Computed values

At the HSE06 on r²SCAN geometries level, a Zn atom (neighbours O at 1.90, 1.96 and 2.00 Å; H at 1.64 Å; nearest metal Zn at 2.70 Å; 1.64 Å from the defect) at an O vacancy holding one H (charge -1; as H on metal; the missing O was bonded to 1 In, 1 Ga and 2 Zn; nearest metals In at 1.7 Å, In at 2.1 Å, Zn at 2.2 Å, Ga at 2.7 Å and Zn at 3.2 Å) in amorphous In-Ga-Zn-O (In:Ga:Zn = 1:1:2) (remark: such values missed their lab check; a learned potential made the glass; metals trap two of the electrons, and in HSE06 such forms are almost never as stable as charge +1; includes a lasting rearrangement of the glass) shows a quadrupole coupling C_Q of ⁶⁷Zn of -17.8 MHz and a field-gradient asymmetry η of 0.85.
According to LAK on r²SCAN geometries, a Zn atom (bonded to 4 O; 3.31 Å from the defect) at interstitial H (charge -1; as H on metal; nearest metals Zn at 1.7 Å, Zn at 1.7 Å, Zn at 1.8 Å, In at 2.9 Å and Zn at 3.3 Å) in amorphous In-Ga-Zn-O (In:Ga:Zn = 5:1:6) (remark: such values missed their lab check; a learned potential made the glass; usually not the lowest form at this charge; includes a lasting rearrangement of the glass) has a quadrupole coupling C_Q of ⁶⁷Zn of 18.7 MHz.
According to HSE06 on r²SCAN geometries, a Zn atom (bonded to 4 O; 3.48 Å from the defect) at interstitial H (charge -1; as H on metal; nearest metals Ga at 1.8 Å, In at 2.0 Å, Ga at 2.9 Å, In at 2.9 Å and In at 3.0 Å) in amorphous InGaZnO4 (remark: such values missed their lab check; a learned potential made the glass; usually not the lowest form at this charge) has a quadrupole coupling C_Q of ⁶⁷Zn of -26.6 MHz.
According to r²SCAN with semicore states, a Zn atom (bonded to 5 O at 1.94 to 2.35 Å) in amorphous In-Zn mixed oxide with a molar In-to-Zn ratio of 1:1 (defect-free quenched configuration #3) (remark: such values missed their lab check; a learned potential made the glass) has a quadrupole coupling C_Q of ⁶⁷Zn of -21.3 MHz.
According to r2SCAN, a Zn atom (bonded to 4 O; 3.56 Å from the defect) at interstitial H (charge +1; as a hydroxyl; nearest metals Ga at 2.4 Å, In at 2.6 Å, In at 2.7 Å, In at 3.0 Å and Ga at 3.3 Å) in amorphous In-Ga-Zn-O (In:Ga:Zn = 2:2:1) (remark: such values missed their lab check; a learned potential made the glass; includes a lasting rearrangement of the glass; the sign means little, as η is near 1) has a quadrupole coupling C_Q of ⁶⁷Zn of -18.4 MHz and a field-gradient asymmetry η of 0.97.
At the HSE06 on r²SCAN geometries level, a Zn atom (bonded to 4 O; 3.97 Å from the defect) at an O vacancy holding one H (charge +1; as H on metal; the missing O was bonded to 1 Ga and 3 Zn; nearest metals Ga at 1.7 Å, Zn at 2.1 Å, Zn at 2.4 Å, Zn at 2.8 Å and Zn at 3.3 Å) in amorphous In-Ga-Zn-O (In:Ga:Zn = 1:3:6) (remark: such values missed their lab check; a learned potential made the glass; the sign means little, as η is near 1) shows a quadrupole coupling C_Q of ⁶⁷Zn of 31.8 MHz.
At the LAK on r²SCAN geometries level, a Zn atom (bonded to 5 O; to 4 O without the defect; 2.86 Å from the defect) at interstitial H (charge -1; as a hydroxyl; nearest metals Zn at 2.6 Å, In at 2.7 Å, In at 2.8 Å, Zn at 2.9 Å and In at 3.1 Å) in amorphous In-Zn mixed oxide with a molar In-to-Zn ratio of 2:1 (remark: such values missed their lab check; a learned potential made the glass; it may ionize in a larger cell; metals trap two of the electrons, and in HSE06 such forms are almost never as stable as charge +1) shows a quadrupole coupling C_Q of ⁶⁷Zn of 15.7 MHz.
According to HSE06 on r²SCAN geometries, a Zn atom (bonded to 4 O; 3.66 Å from the defect) at an O vacancy holding two H (charge +2; as one H on metal and a hydroxyl; the missing O was bonded to 1 In, 1 Ga and 2 Zn; nearest metals In at 1.8 Å, Zn at 2.0 Å, Zn at 2.2 Å, Ga at 2.4 Å and Zn at 3.6 Å) in amorphous In-Ga-Zn-O (In:Ga:Zn = 2:1:1) (remark: such values missed their lab check; a learned potential made the glass; the sign means little, as η is near 1) has a quadrupole coupling C_Q of ⁶⁷Zn of 15.5 MHz.
At the r2SCAN level, a Zn atom (bonded to 5 O; to 4 O without the defect; 3.22 Å from the defect) at an O vacancy holding one H (charge +1; as H on metal; the missing O was bonded to 2 In and 2 Zn; nearest metals In at 1.9 Å, Zn at 1.9 Å, In at 2.4 Å, Zn at 2.4 Å and Zn at 3.7 Å) in amorphous In-Ga-Zn-O (In:Ga:Zn = 2:1:3) (remark: such values missed their lab check; a learned potential made the glass) shows a quadrupole coupling C_Q of ⁶⁷Zn of -17.6 MHz and a field-gradient asymmetry η of 0.22.
According to LAK on r²SCAN geometries, a Zn atom (bonded to 4 O; 2.53 Å from the defect) at interstitial H (charge -1; as H on metal; nearest metals Zn at 1.8 Å, In at 1.9 Å, Zn at 2.5 Å, In at 2.7 Å and Ga at 3.3 Å) in amorphous In-Ga-Zn-O (In:Ga:Zn = 3:1:2) (remark: such values missed their lab check; a learned potential made the glass; usually not the lowest form at this charge; includes a lasting rearrangement of the glass) has a quadrupole coupling C_Q of ⁶⁷Zn of 21.8 MHz.
At the r2SCAN level, a Zn atom (bonded to 4 O at 1.91 to 2.10 Å) in amorphous Ga-Zn oxide (Ga:Zn = 1:2) (defect-free, quenched sample 2) (remark: such values missed their lab check; a learned potential made the glass; the sign means little, as η is near 1) shows a quadrupole coupling C_Q of ⁶⁷Zn of -22.1 MHz and a field-gradient asymmetry η of 0.99.
At the r2SCAN level, a Zn atom (bonded to 4 O at 1.90 to 2.18 Å) in amorphous In-Ga-Zn-O (In:Ga:Zn = 1:2:1) (defect-free quenched configuration #1) (remark: such values missed their lab check; a learned potential made the glass; the sign means little, as η is near 1) shows a quadrupole coupling C_Q of ⁶⁷Zn of 28.9 MHz and a field-gradient asymmetry η of 0.95.
At the r2SCAN level, a Zn atom (bonded to 3 O and 1 H; to 4 O without the defect; 1.71 Å from the defect) at an O vacancy holding two H (charge 0; as two H on metals; the missing O was bonded to 1 In and 3 Zn; nearest metals Zn at 1.9 Å, Zn at 2.1 Å, Zn at 2.3 Å, In at 2.6 Å and Zn at 3.1 Å) in amorphous In-Ga-Zn-O (In:Ga:Zn = 1:1:4) (remark: such values missed their lab check; a learned potential made the glass) shows a quadrupole coupling C_Q of ⁶⁷Zn of -11.2 MHz and a field-gradient asymmetry η of 0.64.
According to LAK on r²SCAN geometries, a Zn atom (with a share of the trapped electrons; neighbours O at 1.97, 1.98 and 2.12 Å; nearest metal Ga at 2.33 Å; 3.91 Å from the defect) at interstitial H (charge -1; as a hydroxyl; nearest metals In at 2.6 Å, In at 2.6 Å, In at 3.2 Å, Ga at 3.3 Å and Zn at 3.7 Å) in amorphous In-Ga-Zn-O (In:Ga:Zn = 3:1:1) (remark: such values missed their lab check; a learned potential made the glass; metals trap two of the electrons, and in HSE06 such forms are almost never as stable as charge +1; the sign means little, as η is near 1) has a quadrupole coupling C_Q of ⁶⁷Zn of 23.2 MHz and a field-gradient asymmetry η of 0.88.
According to r²SCAN with semicore states, a Zn atom (bonded to 4 O at 1.97 to 2.06 Å) in amorphous In-Zn oxide (In:Zn = 1:3) (defect-free, quenched sample 3) (remark: such values missed their lab check; a learned potential made the glass; the sign means little, as η is near 1) has a quadrupole coupling C_Q of ⁶⁷Zn of 19.3 MHz.
At the LAK on r²SCAN geometries level, a Zn atom (with a share of the trapped electrons; neighbours O at 1.99, 2.05, 2.15 and 2.20 Å; nearest metal Ga at 2.40 Å; 3.17 Å from the defect) at an O vacancy holding one H (charge -1; as H on metal; the missing O was bonded to 3 Ga; nearest metals Ga at 1.8 Å, Ga at 2.2 Å, Ga at 2.4 Å, Ga at 2.8 Å and Zn at 3.2 Å) in amorphous In-Ga-Zn-O (In:Ga:Zn = 1:4:1) (remark: such values missed their lab check; a learned potential made the glass; it may ionize in a larger cell; metals trap two of the electrons, and in HSE06 such forms are almost never as stable as charge +1) shows a quadrupole coupling C_Q of ⁶⁷Zn of 12.5 MHz and a field-gradient asymmetry η of 0.40.